{"compound": "AlB2-type VB2", "space_group": "P6/mmm", "system": "at 600 K", "method": "r²SCAN", "cubic-to-harmonic force ratio in percent at classical thermal displacements": 18, "percentage contribution of four-phonon processes to the scattering of heat-carrying phonons": 4, "coherence contribution to lattice thermal conductivity in percent": 0.00}
{"compound": "Ba4 In2 S5 Se2", "space_group": "P4/mbm, #127", "method": "r2SCAN+rVV10 and r2SCAN", "position of the strongest infrared absorption band [cm^-1]": 137, "intensity of the strongest IR band [km/mol]": 672, "total IR intensity [km/mol]": 4141, "highest polar longitudinal optical phonon frequency [cm^-1]": 367}